* monoclinic HfO₂, Ti_Hf defect, zero net charge: DFT (PBEsol) distance from Ti to O (the 7th nearest O) 2.28 Å, stretching force constant between Ti and O (the 7th nearest O) -3.0 eV/Å²
* wurtzite ZnO, Ti_Zn defect, q = +2: DFT (PBEsol) distance from Ti to O (the 4 nearest O) 1.85 Å, stretching force constant between Ti and O (the 4 nearest O) 15.2 eV/Å²
* β-Ga₂O₃, Ti_Ga defect, octahedrally coordinated Ga site, q = +1: DFT (PBEsol) distance from Ti to O (the 2 nearest O) 1.88 Å, stretching force constant between Ti and O (the 2 nearest O) 10.2 eV/Å², distance from Ti to O (the 3rd nearest O) 1.92 Å, stretching force constant between Ti and O (the 3rd nearest O) 7.1 eV/Å², distance from Ti to O (the 4th nearest O) 2.02 Å, stretching force constant between Ti and O (the 4th nearest O) 3.6 eV/Å²
* rutile SnO₂ (space group P4₂/mnm, No. 136), Ti_Sn defect, zero net charge: HSE06 hybrid DFT distance from Ti to O (the 4 nearest O) 1.98 Å, stretching force constant between Ti and O (the 4 nearest O) 2.6 eV/Å², distance from Ti to O (the 5th to 6th nearest O) 2.00 Å, stretching force constant between Ti and O (the 5th to 6th nearest O) 1.4 eV/Å²